Computed values

| compound | space group | case | functional | remark | result |
|---|---|---|---|---|---|
| HfSiO4 | I41/amd | Au on Hf's site | HSE | spin-orbit coupling matters here, and is left out; less sure for a partly filled d or f shell; the host's gap may be too narrow | (0/-) thermodynamic transition level above the valence band edge 1.62 eV; (0/-) thermodynamic transition level below the conduction band edge 5.62 eV; (-/2-) thermodynamic transition level above the valence band edge 2.80 eV; (-/2-) thermodynamic transition level below the conduction band edge 4.45 eV; (2-/3-) thermodynamic transition level above the valence band edge 4.89 eV; (2-/3-) thermodynamic transition level below the conduction band edge 2.36 eV |
| single F-for-O substitution in amorphous-phase Ga<sub>2</sub>O<sub>3</sub> | - | site: O, original bonds: O–Ga 1.86 Å, O–Ga 1.89 Å, O–Ga 1.96 Å | DD-PBE0 | a learned potential made the glass; not checked against measurements; one site in one model | Fermi level, counted upwards from the conduction band minimum, at which the ion takes two electrons and parts into a neutral O vacancy and a distant ion (charge +1) -0.46 eV |
| Si dangling bond (backed by three O) with added F near the interface of nitrided SiO2 on Si(110) | - | 6.1 Å from interface 1 on the amorphous SiO<sub>2</sub> side | HSE | one site in one model; shallow levels aren't counted; a lower structure may be missing | stable charge state throughout the Si band gap 0.00 e |
| rutile stannic oxide | P4<sub>2</sub>/mnm, tetragonal | In<sub>Sn</sub>–In<sub>Sn</sub> complex, charge 0, spin 1, about Cs symmetry, nucleus: In with 6 O at 2.07 to 2.30 Å, part of the defect, 2.25 Å from the atom with the most spin | HSE | the isotropic part lacks core polarization | A<sub>iso</sub>(¹¹⁵In) -51.5 MHz; ¹¹⁵In anisotropic HF coupling A<sub>aniso</sub> (A∥ = A<sub>iso</sub> + 2A_aniso) -1.13 MHz |
| bond cleavage in adsorbed SiF<sub>3</sub>I yielding SiF<sub>2</sub>I* + F* on the Mo/Si termination of tetragonal MoSi<sub>2</sub>(110) | - | - | harmonic transition-state theory on optB88-vdW//rev-vdW-DF2 | the same calculation in rev-vdW-DF2 missed its lab check on barriers; only an estimate, as no saddle converged | log10 of the forward rate constant in s⁻¹ at 200 °C 8.0; log10 of the forward rate constant in s⁻¹ at 300 °C 8.8; log10 of the forward rate constant in s⁻¹ at 400 °C 9.4; log₁₀(k_−1/s⁻¹), reverse step, per site with θ = 1 for each reacting adsorbate, T = 300 °C 0.1; base-10 logarithm of the reactive sticking coefficient at 300 °C -0.5 |
| α-quartz SiO2 | P3221 | Zr on Si's site next to interstitial Na, charge 0, spin 1/2, about C1 symmetry, nucleus: Zr with 4 O at 1.97 to 2.06 Å, part of the defect and with the most spin | PBEsol on HSE06 geometries | hardly checked against measurements for such a metal; this charge is never the stable one; the orbital term is left out, and may be large; the isotropic part lacks core polarization | b(⁹¹Zr) (axial hf coupling, A∥ = a + 2b) 11.8 MHz |
| amorphous In-Zn oxide (In:Zn = 1:5) | - | Zn atom (bonded to 4 O; 3.41 Å from the defect) at an O vacancy (charge +2; the missing O was bonded to 2 In and 2 Zn; nearest metals Zn at 2.0 Å, In at 2.4 Å, Zn at 2.6 Å, In at 2.9 Å and Zn at 3.3 Å) | HSE06 on r²SCAN geometries | such values missed their lab check; a learned potential made the glass | ⁶⁷Zn NQCC (C_Q) 22.6 MHz |
| La_Al near the a-Al<sub>2</sub>O<sub>3</sub>/a-InGaZnO<sub>4</sub> interface | - | 1.1 Å from interface 1 on the amorphous Al<sub>2</sub>O<sub>3</sub> side | HISS | one site in one model; shallow levels aren't counted; includes a wider rearrangement of the stack | Fermi-level-independent charge state in the band gap of amorphous InGaZnO<sub>4</sub> 0.00 e |
| Al(CH3)2Cl adsorbed on Al/Ni-terminated NiAl(110) precovered with 2.4 acac per nm² | - | 1.64 nm² cell, acac: acetylacetonate | optB88-vdW//rev-vdW-DF2 | the same calculation in rev-vdW-DF2 missed its lab check on clean surfaces | adsorption energy E<sub>ads</sub> (negative = bound) -1.25 eV |
| ruthenium metal (Ru) | P6<sub>3</sub>/mmc, hexagonal | randomly distributed substitutional Ag on Ru sites, c = 6.2/100 per lattice site | GGA-PBEsol | - | minimum Ag–Ag nearest-neighbor distance 2.66 Å; smallest separation between any silver atom and its nearest ruthenium neighbour 2.64 Å; minimum Ru–Ru nearest-neighbor distance 2.52 Å |
| reaction Ni(iPr-dad)2(g) + 24 H2O(g) → Ni(s) + 12 CO2(g) + 4 HCN(g) + 38 H2(g) | - | iPr-dad: 1,4-diisopropyl-1,4-diazabutadiene | RPBE//rev-vdW-DF2 | this method missed its lab check, putting depositions too far uphill | ΔE<sub>rxn</sub> (electronic) 17.53 eV; reaction free energy at 200 °C with each gas at 1 bar -6.31 eV; reaction free energy at 300 °C with each gas at 1 bar -9.76 eV; reaction free energy at 400 °C with each gas at 1 bar -13.30 eV |
| the reaction Ir(MeCp)(chd)* + O* → Ir(MeCp)* + cyclo[CH(O)CHCH2CH2CHCH]* on Ir(100) | - | chd: 1,3-cyclohexadiene | rev-vdW-DF2 | this method missed its lab check; an adsorbate's ring lies on the surface, and has nearly left its metal; the path may rise further; the barrier may be far too high, as the path may not begin at the reactant's lowest pose; only an estimate, as no saddle converged | activation energy E<sub>a</sub> (reference: reactants adsorbed separately) 1.43 eV |